DFT results

cubic BN, Cu substitutional on B, charge +1, spin 3/2, about Td symmetry, nucleus: B with 4 N at 1.56 to 1.57 Å, 3.62 Å from the atom with the most spin, mean of 6 alike by HSE06 hybrid DFT (remark: in a test radical the isotropic part was over 25% off the all-electron value) → isotropic ¹¹B hyperfine coupling constant -0.33 MHz, b(¹¹B) (A∥ = a + 2b) 0.37 MHz